Simulation summary

Crystal; Space group; Theory; Mean distance from Li to its 9 nearest neighbours [Å]
ZnLiLa₂Cd₈; No. 25; r2SCAN; 2.850